DFT results

* Si, Sc interstitial defect, in its lowest form at each charge: r2SCAN one third of the trace of the isotropic elastic dipole tensor, Tr(P)/3, in the +3 charge state with the Fermi energy at the valence-band edge (positive if the defect expands the lattice) 11.0 eV